Calculated properties

crystal  symmetry  system  theory  static εr
Ca4S3Se  P4/mmm  at 0.5 GPa  r²SCAN  11